With r2SCAN, we obtain for a neutral tungsten vacancy (site 2 of 2) in WIr<sub>2</sub>Rh [Amm2] (32-atom supercell, elemental reference states) an E<sub>f</sub> of 2.48 eV.

Calculations on neutral interstitial nitrogen in Sc<sub>6</sub>AlN<sub>7</sub> [R-3] (28-atom supercell, elemental reference states) with MACE-MPA-0 (machine-learned potential) yield an E<sub>f</sub> of 2.88 eV.

With r2SCAN, we obtain for neutral aluminum on the chromium site (site 1 of 4) in Zr<sub>3</sub>Cr<sub>8</sub>Al [P3m1] (36-atom supercell, elemental reference states) an E<sub>f</sub> of -0.90 eV.

Calculations on a neutral strontium vacancy in Sr<sub>2</sub>Zn<sub>4</sub>AlGe<sub>3</sub> [P-4m2] (30-atom supercell, elemental reference states) with r2SCAN yield an E<sub>f</sub> of 3.12 eV.

With PBEsol, we obtain for a neutral molybdenum vacancy in Mo<sub>2</sub>CrPtN [P4/mmm] (30-atom supercell, elemental reference states) an E<sub>f</sub> of 1.43 eV.

With vdW-DF-cx, we obtain for neutral chromium on the calcium site in Ca<sub>2</sub>Cr<sub>3</sub>O<sub>8</sub> [C2/m] (26-atom supercell, elemental reference states) (remark: doubtful: it includes the strain energy of another functional's geometry) an E<sub>f</sub> of 4.38 eV.

Calculations on a neutral N-on-C antisite in Hf2Nb2CN3 [P2/m] (32-atom cell, from the pure elements) with PET-OMAD-S (machine-learned potential) yield an E<sub>f</sub> of -1.94 eV.

With SevenNet-l3i5 (machine-learned potential), we obtain for a neutral Cd-on-Te antisite (site 2 of 4) in Cd2STe [R3m] (48-atom cell, from the pure elements) an E<sub>f</sub> of 1.92 eV.

With N12, we obtain for a neutral P vacancy (site 3 of 5) in In2Al3P5 [Cm] (30-atom cell, from the pure elements) (remark: doubtful: it includes the strain energy of another functional's geometry) an E<sub>f</sub> of 3.10 eV.

Calculations on a neutral O vacancy (2-fold site) in NaFeGe2O6 [C2/c] (40-atom cell, from the pure elements) with r2SCAN+rVV10 (remark: not the ground state; doubtful: it includes the strain energy of another functional's geometry) yield an E<sub>f</sub> of 3.66 eV.

Calculations on neutral titanium on the molybdenum site (4-fold site) in Ti<sub>5</sub>Mo<sub>5</sub>Ge<sub>3</sub>Si<sub>3</sub> [Cm] (32-atom supercell, elemental reference states) with r2SCAN+SOC (remark: doubtful: it includes the strain energy of another functional's geometry) yield an E<sub>f</sub> of -0.99 eV.

With rVV10, we obtain for neutral molybdenum on the niobium site (site 2 of 2) in TaNb<sub>2</sub>MoS<sub>8</sub> [Pmm2] (24-atom supercell, elemental reference states) an E<sub>f</sub> of 0.62 eV.